hexagonal Co6InAs4 (P-6m2) by r2SCAN => density of electronic states at ε_F 0.52 per eV per atom
tetragonal YCu3Ga4 (P4/mmm) by r2SCAN => density of electronic states at ε_F 0.37 per eV per atom
monoclinic Ni2CuAl2 (C2/c) by r2SCAN => density of electronic states at ε_F 0.35 per eV per atom
tetragonal NiSn4 (P4/mmm) by r2SCAN => density of electronic states at ε_F 0.42 per eV per atom
TiTaCrRh (P4mm) by r2SCAN => density of electronic states at ε_F 0.38 per eV per atom
Zr3ZnAl3Ge2 (P-62m) by r2SCAN => density of electronic states at ε_F 0.56 per eV per atom
tetragonal La2MgIr3Si4 (P-4m2) by r2SCAN => density of electronic states at ε_F 0.54 per eV per atom
tetragonal YScCu2 (P4/mmm) by r2SCAN => density of electronic states at ε_F 0.60 per eV per atom